Computed values

| crystal | symmetry | case | method | remark | number of unpaired electrons (q = +4) | number of unpaired electrons (q = +3) | number of unpaired electrons (q = +1) | number of unpaired electrons (q = 0) | number of unpaired electrons (q = -1) | μ_Co in the PAW sphere at defect charge state q = +4 [μ_B] |
|---|---|---|---|---|---|---|---|---|---|---|
| ZrO2 | Pca21 | Co interstitial | DFT-r2SCAN | a lower state may be missing | 1 | 0.0 | 2 | 1 | 0.0 | 0.66 |